Compound, Space group, Theory, Calculated band-gap energy [eV], experimental value
Ba2ZnN2, I4/mmm, HSE, 1.3, -
KInW2O8, P-3m1, DD-r2SCANH with spin-orbit coupling, 8.3, -
barium gallate, P6_3, HSE, 4.9, -
Ca4PdO6 (calcium palladium oxide), R-3c, HSE, 3.6, -
GaSiTe, R-3m, TASK, 1.3, -
Sr2Ge3O8, C2/m, HSE, 4.7, -
α-cristobalite germanium(IV) oxide, -, HSE, 5.5, "GeO2 (rutile, P42/mnm): optical gap 5.35 eV (direct-allowed transition)"
BiBr2Cl, C2/m, HSE06+D3, 3.6, -
silver metatitanate, C2/c, HSE, 2.5, -
L12 LaPd3, -, r²SCAN, 0.0, "band gap 0 eV (a metal, no gap)"
grossular (Ca3Al2Si3O12), -, r²SCAN, 5.9, -
SrThV2O8, I-4m2, HSE, 4.7, -
Sr2Pb3O8 (strontium lead oxide), C2/m, HSE, 2.5, -
PbHfS3 (lead hafnium sulfide), Pnma, r²SCAN, 1.7, -
HgCdS2, Pna21, HSE, 1.3, -
intermetallic Nb5W3, Im-3m, r²SCAN, 0.0, -
normal spinel magnesium indate, -, r2SCAN+rVV10, 2.6, -
Ba2Cu2ZrS5, C2/m, HSE, 1.1, -
AgMg2GaS4 (silver magnesium gallium sulfide), I-42m, HSE, 3.3, -
CaCd2BeO4, I-42m, DD-r2SCANH with spin-orbit coupling, 3.7, -
SnAs4O12, Pbcn, r²SCAN, 3.1, -
PtTh3Te2 (platinum thorium telluride), C2/m, HSE, 0.0, -
zirconium(IV) molybdate, C2/c, G0W0 with spin-orbit coupling, 4.8, -
MgZn2N2 (magnesium zinc nitride), P-3m1, an optimally tuned hybrid with spin-orbit coupling, 1.4, -